PBEsol run on W3Ga (Pm-3n), Pb substituting for Ga, 1 in 8 finished: DOS within ~0.4 eV of EF = 0.411 states/eV per atom